DFT results

* rutile-type PdF2, element: Pd: r2SCAN+U (U by linear response) band gap by r2SCAN with its own U alone 3.96 eV
* KNiCrF6 (space group F-43m), element: Ni: r2SCAN+U (U by linear response) band gap by r2SCAN with its own U alone 5.66 eV
* NiCoF6 (space group R-3), element: Co: r2SCAN+U (U by linear response) band gap by r2SCAN with its own U alone 1.70 eV
* FeCr3S6 (space group P-1), element: Fe: r2SCAN+U (U by linear response) band gap by r2SCAN with its own U alone 0.36 eV
* NaCr2F6 (space group P1), element: Cr: r2SCAN+U (U by linear response) band gap by r2SCAN with its own U alone 3.52 eV
* RbCu2TaO5 (space group P4/mmm), element: Cu: r2SCAN+U (U by linear response) band gap by r2SCAN with its own U alone 1.76 eV
* Cr2F5 (space group C2/c), element: Cr: r2SCAN+U (U by linear response) band gap by r2SCAN with its own U alone 3.63 eV